Crystal & Symmetry & Method & Real dielectric function ε_1(633 nm) & Dielectric loss factor ε″ at 633 nm wavelength \\
\hline
orthorhombic CoCaB4 & Pbam & r2SCAN & 12 & 16 \\
tetragonal AgPt2Y & I4/mmm & r2SCAN & 3.5 & 26 \\
orthorhombic HgAg2GeTe2Se2 & Fmm2 & r2SCAN+rVV10 & 7.5 & 7.9 \\
V5Zn & C2/m & r2SCAN & -2.2 & 26 \\
tetragonal PtCa5Ge2 & I4/mcm & r2SCAN & 2.8 & 8.0 \\
cubic TcZnBa2O6 & Fm-3m & r2SCAN & 6.7 & 1.5 \\
MgSn2 & R-3m & r2SCAN & 2.8 & 48 \\
cubic Sc4Si3 & I-43d & r2SCAN & 2.4 & 17 \\
tetragonal RuTiHf2 & P4/mmm & r2SCAN & 0.67 & 21 \\
tetragonal TiSc4N4 & I4/m & r2SCAN & 0.50 & 4.4 \\
Ti3TaCo2 & P4/mmm & r2SCAN & 3.3 & 22 \\
monoclinic Ga3Cu2Hf2 & C2/m & r2SCAN & 3.2 & 20 \\
AgAl2 & P4/nmm & r2SCAN & -34 & 53 \\
La8P3Se4F & R-3m & r2SCAN+rVV10 & 1.2 & 1.7 \\
hexagonal ZnNi3Ta2 & P63/mmc & r2SCAN & -2.8 & 27 \\
orthorhombic AuRhNiSc & Pmmm & r2SCAN & 12 & 38 \\
B2 PuTe & - & r2SCAN+rVV10 & 8.2 & 5.4 \\
orthorhombic Cu4Sc3Ge4 & Immm & r2SCAN & 9.4 & 22 \\
Sc4Ru5Ga & P4/mmm & r2SCAN & 1.7 & 8.5 \\
Cu2NiTe3 & P21/m & r2SCAN+rVV10 & -6.7 & 9.0 \\
Sc8Sb3PTe4 & R-3m & r2SCAN & 6.4 & 9.6 \\
rhombohedral Al4AuYGe2 & R-3m & r2SCAN & 15 & 16 \\
orthorhombic ZnTiZr4 & Cmmm & r2SCAN & -2.5 & 26 \\
orthorhombic Pd2NiCa2 & Immm & r2SCAN & -3.9 & 15 \\